{"formula": "BaMg2P2O8", "sg": "P-3", "xc": "r2SCAN", "static dielectric constant κ": 8.0}